Within PBEsol, ZrSnGe2Si4O16 (space group Cm, No. 8) is found to have a directionally averaged hole effective mass (harmonic mean) of 1.505 mₑ and an E_mix (ref. SnGeSi2O8 and ZrGeSi2O8, both Pm) of 3.839 meV atom⁻¹.

Zn5SSe2Te2 (space group I-4m2) was studied in r2SCAN+D4, where its directionally averaged hole effective mass (harmonic mean) equals 0.301 mₑ.

Within r²SCAN, Zn2Ge2SbP3 (space group C2, No. 5) is found to have a directionally averaged hole effective mass (harmonic mean) of 0.184 mₑ, a modulus of rigidity (Hill average) of 47.47 GPa, a VRH Young's modulus of 117.3 GPa, an E_mix (ref. ZnGeP2 and ZnGeSb2, both I-42d) of 41.30 meV atom⁻¹, a VRH Poisson's ratio of 0.235 and a polycrystalline longitudinal sound velocity of 5.417 km s⁻¹.

Within r2SCAN+D3(BJ), Mg2Ga2S2Se3 (space group P-3m1, No. 164) is found to have a directionally averaged hole effective mass (harmonic mean) of 0.567 mₑ.

Within HSE06+D3, TeSe2 (space group C2, No. 5) (remark: doubtful) is found to have a directionally averaged hole effective mass (harmonic mean) of 0.331 mₑ.

Within BEEF-vdW, FeTaNbS6 (space group P1, No. 1) (remark: doubtful) is found to have a directionally averaged hole effective mass (harmonic mean) of 2.127 mₑ.

Within rev-vdW-DF2, SrCaMgP2 (space group Cmc21, No. 36) is found to have a directionally averaged hole effective mass (harmonic mean) of 0.446 mₑ.

Within TASK, MnPd2O6 (space group P-31m, No. 162) is found to have a directionally averaged hole effective mass (harmonic mean) of 3.056 mₑ and a largest local spin magnetic moment μ_spin of 3.176 Bohr magnetons.

Within r²SCAN, double half-Heusler Ti2Ni2InSb is found to have a directionally averaged hole effective mass (harmonic mean) of 0.899 mₑ.

A two-dimensional crystal of ordered InTe0.5Se0.5 (space group P-3m1, No. 164) (1 monolayer) was studied in TASK, where its directionally averaged hole effective mass (harmonic mean) equals 0.284 mₑ.

MgBeSi2P4 (space group I-4, No. 82) was studied in optB86b-vdW, where its directionally averaged hole effective mass (harmonic mean) equals 0.389 mₑ.

PbAl2ZrO6 (space group P-3m1, No. 164) was studied in r2SCAN+rVV10, where its directionally averaged hole effective mass (harmonic mean) equals 1.490 mₑ.

ordered BeSe0.5Te0.5 (space group I-42d, No. 122) was studied in r²SCAN, where its directionally averaged hole effective mass (harmonic mean) equals 0.423 mₑ.

Within r²SCAN, Hf4ZrSe10 (space group C2/m) is found to have a directionally averaged hole effective mass (harmonic mean) of 0.271 mₑ.

Within r²SCAN, Mg2HgZnS4 (space group I-42m, No. 121) is found to have a directionally averaged hole effective mass (harmonic mean) of 0.502 mₑ.

Within HSE06, AgCdHgAlS4 (space group Ama2, No. 40) is found to have a directionally averaged hole effective mass (harmonic mean) of 0.460 mₑ and an E_mix (ref. AgCd2AlS4 and AgHg2AlS4, both Ama2) of -3.086 meV atom⁻¹.